Simulation summary

[r2SCAN+rVV10] C₁₅H₁₉AuClN₃O in P2₁, no. 4: electric field gradient V_zz at Au = -66.4 ×10²¹ V/m², (V_xx − V_yy)/V_zz at the Au site = 0.02, magnitude of C_Q(Au) = 878 MHz, highest Au NQR frequency = 439 MHz
[r2SCAN meta-GGA] SrMgAu₂Ga in I4̄m2, no. 119: electric field gradient V_zz at Au = 18.7 ×10²¹ V/m², (V_xx − V_yy)/V_zz at the Au site = 0.61, magnitude of C_Q(Au) = 248 MHz, highest Au NQR frequency = 131 MHz
[r2SCAN meta-GGA] MgRh2Pt in Imma: electric field gradient V_zz at Pt = 10.1 ×10²¹ V/m², (V_xx − V_yy)/V_zz at the Pt site = 0.08
[r2SCAN meta-GGA] CuAuZn₄ in C2/m, no. 12: electric field gradient V_zz at Au = 16.5 ×10²¹ V/m², (V_xx − V_yy)/V_zz at the Au site = 0.28
[r2SCAN meta-GGA] Ag2Au in I4/mmm: electric field gradient V_zz at Au = 5.06 ×10²¹ V/m², (V_xx − V_yy)/V_zz at the Au site = 0.00, magnitude of C_Q(Au) = 66.9 MHz, highest Au NQR frequency = 33.4 MHz
[r2SCAN meta-GGA] Ba₂Au₂In₃ in C2/m, no. 12: electric field gradient V_zz at Au = 16.2 ×10²¹ V/m², (V_xx − V_yy)/V_zz at the Au site = 0.28
[r2SCAN meta-GGA] TaMnPt₂ in P4/mmm, no. 123: electric field gradient V_zz at Ta = 0.70 ×10²¹ V/m², magnitude of C_Q(Ta) = 53.3 MHz, highest Ta NQR frequency = 11.4 MHz
[r2SCAN meta-GGA] PdPt₄Au₄ in I4/mmm, no. 139: electric field gradient V_zz at Au = 1.02 ×10²¹ V/m², (V_xx − V_yy)/V_zz at the Au site = 0.73, magnitude of C_Q(Au) = 13.5 MHz, highest Au NQR frequency = 7.33 MHz
[r2SCAN meta-GGA] TaFeIrPt in Pmmm: electric field gradient V_zz at Ir = 3.96 ×10²¹ V/m², (V_xx − V_yy)/V_zz at the Ir site = 0.94, magnitude of C_Q(Ir) = 78.0 MHz, highest Ir NQR frequency = 44.4 MHz, electric field gradient V_zz at Pt = 7.95 ×10²¹ V/m², (V_xx − V_yy)/V_zz at the Pt site = 0.49
[r2SCAN meta-GGA] AuGe(PO₄)₂ in C2/m, no. 12: electric field gradient V_zz at Au = 14.2 ×10²¹ V/m², (V_xx − V_yy)/V_zz at the Au site = 0.19, magnitude of C_Q(Au) = 187 MHz, highest Au NQR frequency = 94.3 MHz
[r2SCAN meta-GGA] LaIr2Si2N in I4/mmm: electric field gradient V_zz at Ir = 4.22 ×10²¹ V/m², (V_xx − V_yy)/V_zz at the Ir site = 0.00
[r2SCAN meta-GGA] LaNbGe in I4/mmm, no. 139: electric field gradient V_zz at La = -2.20 ×10²¹ V/m², (V_xx − V_yy)/V_zz at the La site = 0.75, magnitude of C_Q(La) = 11.0 MHz, highest La NQR frequency = 2.21 MHz, electric field gradient V_zz at Nb = -3.62 ×10²¹ V/m², (V_xx − V_yy)/V_zz at the Nb site = 0.83
[r2SCAN meta-GGA] Y₅Ir₄Si₁₀ in P4/mbm, no. 127: electric field gradient V_zz at Ir = -7.97 ×10²¹ V/m², (V_xx − V_yy)/V_zz at the Ir site = 0.57, magnitude of C_Q(Ir) = 157 MHz, highest Ir NQR frequency = 82.8 MHz
[r2SCAN meta-GGA] Sr₆Pd₃Au in P2₁/m, no. 11: electric field gradient V_zz at Au = -14.8 ×10²¹ V/m², (V_xx − V_yy)/V_zz at the Au site = 0.01, magnitude of C_Q(Au) = 196 MHz, highest Au NQR frequency = 97.9 MHz
[r2SCAN meta-GGA] Mg₆AuBi₂ in P6̄2m, no. 189: electric field gradient V_zz at Au = 21.7 ×10²¹ V/m², (V_xx − V_yy)/V_zz at the Au site = 0.00, magnitude of C_Q(Au) = 287 MHz, highest Au NQR frequency = 144 MHz, electric field gradient V_zz at Bi = -3.19 ×10²¹ V/m²
[r2SCAN meta-GGA] Sc4AuZn3 in P4/mmm: electric field gradient V_zz at Au = -10.3 ×10²¹ V/m², (V_xx − V_yy)/V_zz at the Au site = 0.00, magnitude of C_Q(Au) = 136 MHz, highest Au NQR frequency = 68.1 MHz